[HSE] zinc-blende gallium monoarsenide, arsenic–magnesium complex (As_Ga–Mg_Ga): E_b (As_Ga•• + Mg_Ga′ ⇌ (As_Ga-Mg_Ga)•, energy cost of separating the pair) = 0.56 eV, E_b (As_Ga• + Mg_Ga′ ⇌ (As_Ga-Mg_Ga)×, energy cost of separating the pair) = 0.31 eV, E_b (As_Ga× + Mg_Ga′ ⇌ (As_Ga-Mg_Ga)′, energy cost of separating the pair) = 0.07 eV
[r²SCAN] TlEuMo2O8 (thallium europium molybdenum oxide) (P4/nnc, tetragonal), (100) face, 2 O termination above 2 O and TlEuMo2: direction-averaged surface stress (tensile positive) = 1.1 N/m